PBEsol ΔSCF on r2SCAN+rVV10 geometries gives an N atom (bonded to 3 Si, and to Si of the surface) of intact adsorbed trisilylamine on clean Si(100)-p(2×2) with buckled dimers (coverage = 0.85/nm2) (remark: its lab check passed, but had no case like this; at best metastable, as a reacted form is lower) a core-level N 1s binding energy (from the vacuum level of the adsorbate-free surface, calibrated to one measured line) of 404.16 eV.